molecular O₂ at an interstitial site in a-InGaZnO₄ generated with a cooling rate of 3 K/ps, void-adjacent site where it sits as triplet O₂ in charge state 0, neither O bonded to a metal, EF at the CBM, relative to O₂ gas; HISS (remark: a learned potential made the glass; not checked against measurements, and a related check on crystals missed; without dispersion; one site in one model); charged-state formation energy (q = 0): 1.25 eV; charged-state formation energy (q = -1): 0.00 eV; charged-state formation energy (q = -2): -0.82 eV
molybdenum (Im3̄m), C diffusing interstitially; DFT (r2SCAN) (remark: this method missed its lab check on diffusivities); 3D migration energy barrier Em without zero-point correction: 1.34 eV; 3D migration energy barrier Em with zero-point correction: 1.30 eV
hydroxylated α-cristobalite SiO₂(101) surface with a single-silanol density of 4.9 OH/nm², etch step (*O)3Si(OH) + HF(g) + HF(g) → (*O)3SiF + HF(g) + H2O(g) (HF replacing OH, with a second HF as the proton's relay), 1.63 nm² supercell; transition-state theory on r2SCAN+rVV10 (remark: this method missed its lab check on barriers; the products lie above the transition state); base-10 logarithm of the forward rate constant in s⁻¹ at 25 °C, with the adsorbed state as the initial state: -0.1; base-10 logarithm of the forward rate constant in s⁻¹ at 250 °C, with the adsorbed state as the initial state: 4.8; base-10 logarithm of the forward rate constant in s⁻¹ at 600 °C, with the adsorbed state as the initial state: 7.4
polar orthorhombic (Pca21) HfO2 with Al on 6.25% of the cation sites and compensating vacancies on 1.56% of the O sites, clamped to the polar phase's (111) plane at -2% biaxial strain, in its own lowest orientation, one quasi-random Hf30Al2O63 cell; HSE06 on r2SCAN+rVV10 geometries (remark: not checked against measurements; the best-oriented polar phase is strongly distorted); theoretical bandgap (counting any defect levels): 5.6 eV
formation of NH₂NH* and H* from N₂H₄* on the Ru(0001) slab with Cp preadsorbed at a surface density of 1.3 nm⁻², supercell area of 1.59 nm²; r2SCAN+rVV10//rev-vdW-DF2 (remark: the same calculation in rev-vdW-DF2 missed its lab check on clean surfaces' barriers); forward activation barrier from the adsorbed reactant: 0.93 eV; reverse activation barrier from the separately adsorbed products: 1.80 eV
t-hafnium oxide, O-site H (H_O); hybrid DFT (HSE06); nearest-neighbour H–O distance, charge state +3: 0.97 Å; displacement of H from the lattice site in charge state +3: 2.00 Å; nearest-neighbour H–Hf distance, charge state +1: 2.04 Å; displacement of H from the lattice site in charge state +1: 0.20 Å
gallium antimonide-I, Si at an interstitial site (Siᵢ); r2SCAN+rVV10; net atomic charge of Si from Bader analysis, defect charge state +2: 0.19 e; net atomic charge of Si from Bader analysis, defect charge state +1: -0.02 e; net atomic charge of Si from Bader analysis, defect charge state 0: -0.14 e; net atomic charge of Si from Bader analysis, defect charge state -1: -0.21 e
bare Si(100), with buckled dimers (p(2×2)), Nb atom (in Cl2Nb; bonded to 2 Cl, and to 3 Si of the surface) of reacted NbCl5 (split into Cl2Nb (on Si) and 3 × Cl (on Si)), coverage 0.85 per nm²; r2SCAN ΔSCF on r2SCAN+rVV10 geometries (remark: its lab check passed, but had no case like this; its calibration, in a metal, may not carry over; other products may be lower; less sure, as electrons probably drifted into a level that the hole pulls down; less sure for a transition metal in a compound); Nb 3d5/2 BE (vs. E_vac of the adsorbate-free surface, one-point calibration to experiment): 209.62 eV
wurtzite-type GaN with boron substituted on 4.17% of the cation sites, (0001)-oriented film at +1% epitaxial strain, biaxial, one Ga₄₆B₂N₄₈ special quasirandom structure, uniform switching through the hexagonal layered (h-BN-type) phase; HSE06 on r2SCAN+rVV10 geometries; theoretical bandgap (at the transition state): 3.3 eV
β-Si3N4(0001) with 6.0 NH2 and 6.0 NH per nm², reaction N-H* + N-HfCl3* → (N)2HfCl2* + HCl (later ligand exchange; following N-H* + HfCl4 → N-HfCl3* + HCl; the grafted Hf is bonded to one N and three NH2 of the surface), 1.50 nm² cell; r2SCAN+rVV10; zero-point vibrational energy correction to the barrier height: -0.16 eV; zero-point correction to ΔE_rxn, to the separated products: -0.19 eV
P21/c monoclinic phase of ZrO₂ with Y dopants on 3.12% of cation sites and Nb co-dopants on 3.12%, σ = 0, single SQS configuration, Zr₃₀YNbO₆₄; hybrid DFT (HSE06) (remark: not checked against measurements); theoretical bandgap (counting any defect levels): 4.6 eV